[PBEsol] Pb₂Ag₂S₃ [C2/m]: average volume per atom = 24 A^3/atom